Calculations on Ti$_{5}$Si$_{3}$(10$\bar{1}$0) grown on ZnTe(110) with r²SCAN+rVV10 (remark: this method failed a lab check: work of separation) yield a work of separation of 1.96 J/m².
With r²SCAN+rVV10 with dielectric-dependent hybrid r²SCAN band edges, we obtain for CuGaTe$_{2}$(110) on top of CuInSe$_{2}$(110) a valence offset (film less substrate) of 0.57 eV.